Task: estimate the rev-vdW-DF2 result for the band of the umbrella of CH3 bonded to N (6 modes per cell) at the reacting site after the step O-H* + HfCp(NMe2)3 → O-Hf(NMe2)3* + CpH on α-cristobalite SiO2(101) with 4.9 single silanols per nm² (1.6 nm² cell) (remark: not checked against measurements; the product may have lower forms).
Answer: infrared intensity (per cell, field normal to the surface) 0.8 km/mol